LaIrSi (space group P213, cubic), elements: metals by r2SCAN → E_form of the lowest-energy stoichiometric antisite pair 2.50 eV
AgZn3GaS5 (space group P1) by r2SCAN → E_form of the lowest-energy stoichiometric antisite pair 0.14 eV
PrNi9In2 (space group P4/mbm, tetragonal), elements: metals by r2SCAN → E_form of the lowest-energy stoichiometric antisite pair 0.95 eV
CoNi2 (space group P-3m1, trigonal), elements: metals by r2SCAN → E_form of the lowest-energy stoichiometric antisite pair -0.01 eV
TaPtAl (space group F-43m, cubic), elements: metals by r2SCAN → E_form of the lowest-energy stoichiometric antisite pair 3.24 eV
MoPt3 (space group C2/m, monoclinic), elements: metals by r2SCAN → E_form of the lowest-energy stoichiometric antisite pair -0.09 eV
CoNi3N (space group Pm-3m), elements: metals by r2SCAN → E_form of the lowest-energy stoichiometric antisite pair -0.05 eV
C15 SrIr2, elements: metals by r2SCAN → E_form of the lowest-energy stoichiometric antisite pair 4.15 eV